At the rVV10 level, the neutral arsenic vacancy in trigonal AsP in P3m1, trigonal (calculated in a cell of 36 atoms) shows a mean outward NN displacement Δr around the defect of 0.014 Å and a largest host-atom relaxation distance of 0.106 Å.

At the DFT-r2SCAN level, the neutral sulfur vacancy in rhombohedral La₈GeTe₄S₃ in R3̄m, rhombohedral (calculated in a cell of 32 atoms) shows a mean outward NN displacement Δr around the defect of 0.060 Å and a largest host-atom relaxation distance of 0.092 Å.

According to DFT-r2SCAN, a neutral F vacancy (4-fold site) in Rb2NaNbOF5 in I4mm (30-atom cell) has a mean outward NN displacement Δr around the defect of 0.025 Å and a largest host-atom relaxation distance of 0.423 Å.

According to r2SCAN+rVV10, neutral antisite molybdenum on the tungsten sublattice (next to 3 Se and 3 Te) in hexagonal W₃MoSe₄Te₄ in P6̄m2, hexagonal (calculated in a cell of 48 atoms) has a mean outward NN displacement Δr around the defect of 0.000 Å and a largest host-atom relaxation distance of 0.009 Å.

At the r2SCAN+D3(BJ) level, neutral antisite selenium on the platinum sublattice (site 1 of 3) in trigonal ordered PtS₀.₈Se₁.₂ in P3̄m1, trigonal (calculated in a cell of 45 atoms) shows a mean outward NN displacement Δr around the defect of 0.123 Å and a largest host-atom relaxation distance of 0.148 Å.

According to DFT-r2SCAN, the neutral antimony vacancy (next to 2 Al and 2 Ga) in orthorhombic Ga₅AlAs₄Sb₂ in Pmm2, orthorhombic (calculated in a cell of 24 atoms) has a mean outward NN displacement Δr around the defect of -0.182 Å and a largest host-atom relaxation distance of 0.677 Å.

According to DFT-r2SCAN, the neutral palladium vacancy (8-fold site) in tetragonal Pd₄CuAl₃ in P4/mmm, tetragonal (calculated in a cell of 32 atoms) has a mean outward NN displacement Δr around the defect of -0.109 Å and a largest host-atom relaxation distance of 0.164 Å.

At the DFT-r2SCAN level, the neutral bismuth vacancy in tetragonal Cu₃BiS₄ in I4̄2m, tetragonal (calculated in a cell of 32 atoms) shows a mean outward NN displacement Δr around the defect of -0.085 Å and a largest host-atom relaxation distance of 0.115 Å.